Within r2SCAN, a Ga atom (bonded to 4 O; 3.73 Å from the defect) at an O vacancy (charge +2; the missing O was bonded to 1 In, 2 Ga and 1 Zn; nearest metals Ga at 1.9 Å, Zn at 2.2 Å, In at 2.3 Å, Ga at 2.4 Å and Ga at 3.5 Å) in amorphous In-Ga-Zn oxide (In:Ga:Zn = 1:4:1) (remark: such values missed their lab check; a learned potential made the glass; includes a lasting rearrangement of the glass) is found to have a nuclear quadrupole coupling constant C_Q of ⁷¹Ga of -19.0 MHz and a quadrupolar asymmetry parameter ηQ of 0.84.
A Ga atom (bonded to 4 O; 3.84 Å from the defect) at an O vacancy (charge +2; the missing O was bonded to 1 In, 2 Ga and 1 Zn; nearest metals In at 1.9 Å, Ga at 2.2 Å, Zn at 2.2 Å, Ga at 2.3 Å and Zn at 2.9 Å) in In-Ga-Zn oxide (amorphous, 2:1:1 metal atomic ratio) was studied in r2SCAN (remark: such values missed their lab check; a learned potential made the glass), where its nuclear quadrupole coupling constant C_Q of ⁷¹Ga equals 22.6 MHz and its quadrupolar asymmetry parameter ηQ equals 0.80.
Within r2SCAN, a Ga atom (bonded to 4 O; 3.57 Å from the defect) at an O vacancy with one H 3.5 Å away (charge -1; as H on metal; the missing O was bonded to 1 In, 1 Ga and 1 Zn; the metals nearest to the vacant site are Zn at 1.7 Å, In at 1.9 Å, In at 2.4 Å, Zn at 3.3 Å and In at 3.4 Å) in In-Ga-Zn oxide (amorphous, 2:1:2 metal atomic ratio) (remark: such values missed their lab check; a learned potential made the glass; it may ionize in a larger cell; metals trap two of the electrons, and in HSE06 such forms are almost never as stable as charge +1) is found to have a nuclear quadrupole coupling constant C_Q of ⁷¹Ga of -6.2 MHz and a quadrupolar asymmetry parameter ηQ of 0.33.
A Ga atom (bonded to 4 O; 3.73 Å from the defect) (the lower in coupling of 2 such) at an O vacancy holding one H (charge -1; as H on metal; the missing O was bonded to 3 Ga; nearest metals Ga at 1.6 Å, Ga at 1.7 Å, Ga at 2.2 Å, Zn at 3.3 Å and Ga at 3.5 Å) in amorphous Ga-Zn oxide (Ga:Zn = 2:1) was studied in r2SCAN (remark: such values missed their lab check; a learned potential made the glass; metals trap two of the electrons), where its nuclear quadrupole coupling constant C_Q of ⁷¹Ga equals -12.8 MHz and its quadrupolar asymmetry parameter ηQ equals 0.53.
Within HSE06 on r²SCAN geometries, a Ga atom (bonded to 4 O; 3.87 Å from the defect) at interstitial H (charge +1; as a hydroxyl; nearest metals In at 2.4 Å, Ga at 2.4 Å, Ga at 2.5 Å, In at 2.6 Å and In at 3.8 Å) in amorphous oxide of In and Ga in the atomic ratio 1:1 (remark: such values missed their lab check; a learned potential made the glass) is found to have a nuclear quadrupole coupling constant C_Q of ⁷¹Ga of 17.0 MHz.
A Ga atom (bonded to 4 O; 2.66 Å from the defect) at interstitial H (charge +1; as a hydroxyl; nearest metals Ga at 2.4 Å, Ga at 2.5 Å, In at 2.5 Å, Ga at 2.7 Å and Ga at 3.3 Å) in amorphous oxide of In and Ga in the atomic ratio 1:5 was studied in LAK on r²SCAN geometries (remark: such values missed their lab check; a learned potential made the glass), where its nuclear quadrupole coupling constant C_Q of ⁷¹Ga equals -19.0 MHz.
Within r2SCAN, a Ga atom (bonded to 5 O at 1.83 to 2.09 Å) in amorphous oxide of In and Ga in the atomic ratio 2:1 (quenched sample no. 4, free of defects) (remark: such values missed their lab check; a learned potential made the glass) is found to have a nuclear quadrupole coupling constant C_Q of ⁷¹Ga of 12.8 MHz and a quadrupolar asymmetry parameter ηQ of 0.74.
A Ga atom (bonded to 4 O; 2.97 Å from the defect) at an O vacancy (charge +2; the missing O was bonded to 1 Ga and 3 Zn; nearest metals Zn at 2.0 Å, Zn at 2.0 Å, Ga at 2.2 Å, Zn at 2.8 Å and Ga at 3.0 Å) in In-Ga-Zn oxide (amorphous, 1:3:6 metal atomic ratio) was studied in r2SCAN (remark: such values missed their lab check; a learned potential made the glass; includes a lasting rearrangement of the glass), where its nuclear quadrupole coupling constant C_Q of ⁷¹Ga equals 5.4 MHz and its quadrupolar asymmetry parameter ηQ equals 0.87.
A Ga atom (bonded to 5 O at 1.90 to 1.96 Å) (the higher in coupling of 2 such) in amorphous oxide of Ga and Zn in the atomic ratio 5:1 (quenched sample no. 4, free of defects) was studied in r2SCAN (remark: such values missed their lab check; a learned potential made the glass), where its nuclear quadrupole coupling constant C_Q of ⁷¹Ga equals 19.3 MHz and its quadrupolar asymmetry parameter ηQ equals 0.39.
A Ga atom (bonded to 5 O at 1.87 to 2.18 Å) in In-Ga-Zn oxide (amorphous, 1:2:1 metal atomic ratio) (quenched sample no. 5, free of defects) was studied in HSE06 on r²SCAN geometries (remark: such values missed their lab check; a learned potential made the glass), where its nuclear quadrupole coupling constant C_Q of ⁷¹Ga equals 9.3 MHz.
Within LAK on r²SCAN geometries, a Ga atom (bonded to 4 O; 3.37 Å from the defect) at an O vacancy holding one H (charge +1; as H on metal; the missing O was bonded to 2 In and 1 Ga; nearest metals Ga at 1.8 Å, In at 2.1 Å, In at 2.6 Å, In at 3.2 Å and In at 3.7 Å) in In-Ga-Zn oxide (amorphous, 3:1:1 metal atomic ratio) (remark: such values missed their lab check; a learned potential made the glass) is found to have a nuclear quadrupole coupling constant C_Q of ⁷¹Ga of -15.9 MHz.
Within r2SCAN, a Ga atom (with a share of the trapped electrons; neighbours O at 1.85, 1.90 and 1.96 Å; nearest metal In at 2.70 Å; 1.51 Å from the defect) at an O vacancy (charge 0; the missing O was bonded to 1 In and 2 Ga; nearest metals Ga at 1.5 Å, In at 1.9 Å, Ga at 2.4 Å, In at 3.2 Å and Ga at 3.6 Å) in amorphous In-Ga oxide (In:Ga = 1:2) (remark: such values missed their lab check; a learned potential made the glass; the sign means little, as η is near 1) is found to have a nuclear quadrupole coupling constant C_Q of ⁷¹Ga of 15.1 MHz and a quadrupolar asymmetry parameter ηQ of 0.95.
A Ga atom (neighbours O at 1.90, 1.93 and 1.99 Å; H at 1.51 Å; nearest metal Ga at 2.94 Å; 1.51 Å from the defect) at an O vacancy holding one H (charge +1; as H on metal; the missing O was bonded to 3 Ga; nearest metals Ga at 1.6 Å, Ga at 2.8 Å, Ga at 3.0 Å, Ga at 3.1 Å and Ga at 3.3 Å) in Ga2O3 in the amorphous phase was studied in LAK on r²SCAN geometries (remark: such values missed their lab check; a learned potential made the glass; the sign means little, as η is near 1), where its nuclear quadrupole coupling constant C_Q of ⁷¹Ga equals 41.4 MHz and its quadrupolar asymmetry parameter ηQ equals 0.93.
Within HSE06 on r²SCAN geometries, a Ga atom (bonded to 4 O at 1.82 to 1.89 Å) (the higher in coupling of 2 such) in amorphous oxide of Ga and Zn in the atomic ratio 1:1 (quenched sample no. 6, free of defects) (remark: such values missed their lab check; a learned potential made the glass) is found to have a nuclear quadrupole coupling constant C_Q of ⁷¹Ga of 16.4 MHz.
Within HSE06 on r²SCAN geometries, a Ga atom (bonded to 4 O at 1.83 to 1.88 Å) (the 2nd highest in coupling of 5 such) in In-Ga-Zn oxide (amorphous, 2:3:1 metal atomic ratio) (quenched sample no. 3, free of defects) (remark: such values missed their lab check; a learned potential made the glass) is found to have a nuclear quadrupole coupling constant C_Q of ⁷¹Ga of 14.8 MHz.
A Ga atom (bonded to 4 O at 1.81 to 1.88 Å) in amorphous In-Ga-Zn oxide (In:Ga:Zn = 2:1:3) (defect-free, quenched sample 4) was studied in HSE06 on r²SCAN geometries (remark: such values missed their lab check; a learned potential made the glass), where its nuclear quadrupole coupling constant C_Q of ⁷¹Ga equals 17.4 MHz.
Within HSE06 on r²SCAN geometries, a Ga atom (bonded to 4 O; 3.69 Å from the defect) at an O vacancy (charge 0; the missing O was bonded to 1 Ga and 3 Zn; nearest metals Ga at 1.6 Å, Zn at 1.7 Å, Zn at 2.6 Å, Zn at 2.8 Å and Ga at 3.2 Å) in amorphous Ga-Zn oxide (Ga:Zn = 1:5) (remark: such values missed their lab check; a learned potential made the glass) is found to have a nuclear quadrupole coupling constant C_Q of ⁷¹Ga of -13.3 MHz.
Within HSE06 on r²SCAN geometries, a Ga atom (bonded to 4 O; 3.98 Å from the defect) at interstitial H (charge -1; as a hydroxyl; nearest metals Ga at 2.5 Å, Zn at 2.6 Å, Ga at 2.7 Å, Zn at 2.7 Å and Zn at 2.7 Å) in amorphous oxide of Ga and Zn in the atomic ratio 1:2 (remark: such values missed their lab check; a learned potential made the glass; metals trap two of the electrons, and in HSE06 such forms are almost never as stable as charge +1) is found to have a nuclear quadrupole coupling constant C_Q of ⁷¹Ga of -12.6 MHz.
A Ga atom (bonded to 4 O; 3.66 Å from the defect) at interstitial H (charge -1; as a hydroxyl; nearest metals Zn at 2.5 Å, Zn at 2.6 Å, In at 2.8 Å, Ga at 2.9 Å and Zn at 3.1 Å) in low-density a-InGaZnO4 (ρ = 5.24 g/cm³) was studied in LAK on r²SCAN geometries (remark: such values missed their lab check; a learned potential made the glass; the structure isn't a minimum in HSE06; metals trap two of the electrons, and in HSE06 such forms are almost never as stable as charge +1), where its nuclear quadrupole coupling constant C_Q of ⁷¹Ga equals 21.6 MHz.
A Ga atom (bonded to 4 O at 1.81 to 1.89 Å) in amorphous In-Ga oxide (In:Ga = 3:1) (defect-free, quenched sample 8) was studied in r2SCAN (remark: such values missed their lab check; a learned potential made the glass), where its nuclear quadrupole coupling constant C_Q of ⁷¹Ga equals -17.7 MHz and its quadrupolar asymmetry parameter ηQ equals 0.50.